DFT results

* Sc4PtAu2Zn [R-3m]: PET-OMat-S (machine-learned potential) (remark: without LO-TO splitting) ω_max(Γ) 225 1/cm
* BaSrCrO4 [P21/m]: SevenNet-l3i5 (machine-learned potential) (remark: without LO-TO splitting) ω_max(Γ) 727 1/cm
* tetragonal Hf2PdCu2 [P4/mbm, #127]: SevenNet-l3i5 (machine-learned potential) (remark: doubtful: it relaxed to a cell whose proportions differ from the given one's by over 8%; without LO-TO splitting) ω_max(Γ) 285 1/cm
* cubic Mn4GeS8 [F-43m, #216]: SevenNet-0 (machine-learned potential) (remark: without LO-TO splitting) ω_max(Γ) 434 1/cm
* monoclinic CaY3Bi4 [P2/c, #13]: PBEsol (remark: without LO-TO splitting) ω_max(Γ) 178 1/cm
* RbIrTe2 [R-3m]: PBEsol (remark: without LO-TO splitting) ω_max(Γ) 180 1/cm
* HfNb2B4 [Immm]: PBEsol (remark: without LO-TO splitting) ω_max(Γ) 712 1/cm
* trigonal Y3ScC2Se2 [P3m1, #156]: PBEsol (remark: without LO-TO splitting) ω_max(Γ) 530 1/cm
* rhombohedral Mg2Zn3SSe4 [R3m, #160]: PET-OMat-S (machine-learned potential) (remark: without LO-TO splitting) ω_max(Γ) 325 1/cm
* tetragonal Mg2TiAu3 [P4/mmm, #123]: PBEsol (remark: without LO-TO splitting) ω_max(Γ) 256 1/cm
* CsAlSe2 [C2/c]: PBEsol (remark: without LO-TO splitting) ω_max(Γ) 435 1/cm
* tetragonal CaLa4Te5 [I4/mmm, #139]: PBEsol (remark: without LO-TO splitting) ω_max(Γ) 180 1/cm
* Mg3Ir2PtIn3 [P-62m]: PET-OMat-S (machine-learned potential) (remark: without LO-TO splitting) ω_max(Γ) 297 1/cm
* orthorhombic CaCuBi [Pnma, #62]: r2SCAN (remark: doubtful: it relaxed to a cell whose proportions differ from the given one's by over 8%; without LO-TO splitting) ω_max(Γ) 207 1/cm
* CaIn2Ge2 [P-3m1]: PBEsol (remark: without LO-TO splitting) ω_max(Γ) 189 1/cm
* orthorhombic Nb5Al [Cmmm, #65]: PET-MAD-S 1.6 (machine-learned potential) (remark: without LO-TO splitting) ω_max(Γ) 324 1/cm
* hexagonal Y3Rh2Au3 [P-62m, #189]: PBEsol (remark: without LO-TO splitting) ω_max(Γ) 195 1/cm
* trigonal Hf4In2BN [P-3m1, #164]: PBEsol (remark: without LO-TO splitting) ω_max(Γ) 598 1/cm
* hexagonal La3CoGa3Sn2 [P-62m, #189]: PET-OMat-S (machine-learned potential) (remark: without LO-TO splitting) ω_max(Γ) 167 1/cm
* Sr2CaP4 [Fdd2]: MACE-MPA-0 (machine-learned potential) (remark: without LO-TO splitting) ω_max(Γ) 372 1/cm
* monoclinic Mg3ZnIn [C2/m, #12]: PET-OMat-S (machine-learned potential) (remark: without LO-TO splitting) ω_max(Γ) 253 1/cm
* tetragonal LaIr2SnSb [P4/nmm, #129]: PBEsol (remark: without LO-TO splitting) ω_max(Γ) 239 1/cm
* tetragonal MgRh2Zn2 [P4/mbm, #127]: PET-OMat-S (machine-learned potential) (remark: without LO-TO splitting) ω_max(Γ) 276 1/cm
* rhombohedral PtNi2Sn4 [R-3m, #166]: PBEsol (remark: without LO-TO splitting) ω_max(Γ) 209 1/cm